DFT results

At the the RPA on a reaction (on r2SCAN's orbitals, with some energies from r2SCAN) level, Be₂SnF₈ (Pbam) (reaction: cathode_Li) (remark: from its rivals and with the correction of another form of a product) shows a RPA-calculated mean Li half-cell voltage on discharge to 1.5 V of 3.23 V.